Computed values

monoclinic Na$_2$Si$_2$O$_5$ [P2$_1$/c, #14] | r2SCAN (remark: without LO-TO splitting) | highest zone-center phonon frequency 1162 cm-1
SrNbO2N [Ima2] | HSE06 with spin–orbit coupling | undoped Seebeck coefficient (a, 900 K) -61 μV/K | undoped Seebeck coefficient (b, 900 K) -563 μV/K | undoped Seebeck coefficient (c, 900 K) -691 μV/K
monoclinic Ba$_2$Zn$_2$ClF$_7$ [P2$_1$/m, #11] | r2SCAN | highest phonon frequency 507 cm-1 | highest longitudinal phonon frequency at gamma 503 cm-1 | mean phonon frequency 208 cm-1 | Debye temperature of the mean phonon frequency 398 K | widest phonon gap 0 cm-1 | zero point energy 38.6 meV/atom
hexagonal Sr(OH)Cl [P6$_3$mc, #186], n-type carriers | HSE06 with spin–orbit coupling | Seebeck coefficient at 300 K (doping 1e+18 per cm³) -381 μV/K | Seebeck coefficient at 300 K (doping 1e+19 per cm³) -192 μV/K | Seebeck coefficient at 300 K (doping 1e+20 per cm³) -55 μV/K
monoclinic CaCr$_2$Se$_4$ [P2/m, #10], at 600 K | r2SCAN | lattice thermal conductivity (a) 3.5 W/(m K) | lattice thermal conductivity (b) 4.5 W/(m K) | lattice thermal conductivity (c) 2.2 W/(m K)
t-LaVO$_4$, La 3d5/2 XPS peak | HSE06 | binding energy from the valence band top 827.01 eV
monoclinic CuPdTeO$_6$ [C2/c, #15] | r2SCAN | highest phonon frequency 684 cm-1 | highest longitudinal phonon frequency at gamma 682 cm-1 | mean phonon frequency 393 cm-1 | Debye temperature of the mean phonon frequency 754 K | widest phonon gap 109 cm-1 | zero point energy 73.1 meV/atom
rhombohedral Sc$_3$InS$_6$ [R3, #146] | r2SCAN with spin–orbit coupling | undoped conductivity over relaxation time (900 K) 0.00018 ×10¹⁸ per Ω m s